DFT results

Crystal	Space group	Method	Result
As<sub>4</sub>CaPd<sub>6</sub>	No. 187	r2SCAN	imaginary dielectric function ε<sub>2</sub> (interband only) at 3 eV 11; imaginary dielectric function ε<sub>2</sub> (interband only) at 5 eV 7.1
CuNb<sub>2</sub>Ni	No. 123	r2SCAN	imaginary dielectric function ε<sub>2</sub> (interband only) at 3 eV 19; imaginary dielectric function ε<sub>2</sub> (interband only) at 5 eV 11
In<sub>3</sub>TaTi<sub>4</sub>	No. 139	r2SCAN	imaginary dielectric function ε<sub>2</sub> (interband only) at 3 eV 15; imaginary dielectric function ε<sub>2</sub> (interband only) at 5 eV 9.7
Ti6RhSe2	P-62m	r2SCAN	imaginary dielectric function ε<sub>2</sub> (interband only) at 0.5 eV 64; imaginary dielectric function ε<sub>2</sub> (interband only) at 0.75 eV 60; imaginary dielectric function ε<sub>2</sub> (interband only) at 1 eV 39; imaginary dielectric function ε<sub>2</sub> (interband only) at 1.25 eV 43; imaginary dielectric function ε<sub>2</sub> (interband only) at 1.5 eV 35; imaginary dielectric function ε<sub>2</sub> (interband only) at 2 eV 26
BaSr2Zn2Si2	R-3m	r2SCAN+rVV10	imaginary dielectric function ε<sub>2</sub> (interband only) at 0.5 eV 21; imaginary dielectric function ε<sub>2</sub> (interband only) at 0.75 eV 14; imaginary dielectric function ε<sub>2</sub> (interband only) at 1 eV 12; imaginary dielectric function ε<sub>2</sub> (interband only) at 1.25 eV 12; imaginary dielectric function ε<sub>2</sub> (interband only) at 1.5 eV 13; imaginary dielectric function ε<sub>2</sub> (interband only) at 2 eV 13
La5ScAg4	P4/mmm	r2SCAN	imaginary dielectric function ε<sub>2</sub> (interband only) at 0.5 eV 78; imaginary dielectric function ε<sub>2</sub> (interband only) at 0.75 eV 55; imaginary dielectric function ε<sub>2</sub> (interband only) at 1 eV 28; imaginary dielectric function ε<sub>2</sub> (interband only) at 1.25 eV 29; imaginary dielectric function ε<sub>2</sub> (interband only) at 1.5 eV 18; imaginary dielectric function ε<sub>2</sub> (interband only) at 2 eV 13
Bi<sub>4</sub>Sr<sub>3</sub>Zn<sub>2</sub>	No. 12	r2SCAN+rVV10	imaginary dielectric function ε<sub>2</sub> (interband only) at 3 eV 19; imaginary dielectric function ε<sub>2</sub> (interband only) at 5 eV 6.2
Ge<sub>3</sub>Pd<sub>2</sub>Sr<sub>2</sub>	No. 63	r2SCAN	imaginary dielectric function ε<sub>2</sub> (interband only) at 0.5 eV 31; imaginary dielectric function ε<sub>2</sub> (interband only) at 0.75 eV 23; imaginary dielectric function ε<sub>2</sub> (interband only) at 1 eV 22; imaginary dielectric function ε<sub>2</sub> (interband only) at 1.25 eV 20; imaginary dielectric function ε<sub>2</sub> (interband only) at 1.5 eV 19; imaginary dielectric function ε<sub>2</sub> (interband only) at 2 eV 11
AlAu<sub>2</sub>Cu<sub>4</sub>	No. 139	r2SCAN	imaginary dielectric function ε<sub>2</sub> (interband only) at 3 eV 8.9; imaginary dielectric function ε<sub>2</sub> (interband only) at 5 eV 5.9
NbSb	No. 198	r2SCAN	imaginary dielectric function ε<sub>2</sub> (interband only) at 3 eV 14; imaginary dielectric function ε<sub>2</sub> (interband only) at 5 eV 15
AlCNb<sub>3</sub>	No. 63	r2SCAN	imaginary dielectric function ε<sub>2</sub> (interband only) at 3 eV 16; imaginary dielectric function ε<sub>2</sub> (interband only) at 5 eV 10
Pt<sub>7</sub>Sr<sub>2</sub>	No. 166	r2SCAN	imaginary dielectric function ε<sub>2</sub> (interband only) at 3 eV 10; imaginary dielectric function ε<sub>2</sub> (interband only) at 5 eV 5.5
H<sub>4</sub>LiTa	No. 123	r2SCAN	imaginary dielectric function ε<sub>2</sub> (interband only) at 3 eV 6.1; imaginary dielectric function ε<sub>2</sub> (interband only) at 5 eV 6.8
BiNiSe	No. 198	r2SCAN	imaginary dielectric function ε<sub>2</sub> (interband only) at 0.5 eV 69; imaginary dielectric function ε<sub>2</sub> (interband only) at 0.75 eV 23; imaginary dielectric function ε<sub>2</sub> (interband only) at 1 eV 22; imaginary dielectric function ε<sub>2</sub> (interband only) at 1.25 eV 36; imaginary dielectric function ε<sub>2</sub> (interband only) at 1.5 eV 27; imaginary dielectric function ε<sub>2</sub> (interband only) at 2 eV 21
AuPt<sub>2</sub>Te<sub>3</sub>	No. 164	r2SCAN	imaginary dielectric function ε<sub>2</sub> (interband only) at 3 eV 12; imaginary dielectric function ε<sub>2</sub> (interband only) at 5 eV 7.4
Ti3TaRh	C2/m	r2SCAN	imaginary dielectric function ε<sub>2</sub> (interband only) at 3 eV 17; imaginary dielectric function ε<sub>2</sub> (interband only) at 5 eV 10